1. reaction MoCl4(g) + Si2H6(g) → Mo(s) + 2 SiCl2(g) + 3 H2(g): r²SCAN+rVV10//rev-vdW-DF2 (remark: this method missed its lab check, putting depositions too far uphill) ΔE_rxn (electronic) 0.88 eV, free energy change of the reaction at 200 °C, 1 bar of each gas -1.01 eV, free energy change of the reaction at 300 °C, 1 bar of each gas -1.36 eV, free energy change of the reaction at 400 °C, 1 bar of each gas -1.71 eV
2. overall reaction RuO₄(g) + (4/5) Si₂H₆(g) → Ru(s) + (8/5) SiO(g) + (12/5) H₂O(g): optB88-vdW//rev-vdW-DF2 (remark: this method missed its lab check, putting depositions too far uphill) ΔE_rxn (electronic) -4.23 eV, free energy change of the reaction at 200 °C, 1 bar of each gas -5.48 eV, free energy change of the reaction at 300 °C, 1 bar of each gas -5.80 eV, free energy change of the reaction at 400 °C, 1 bar of each gas -6.12 eV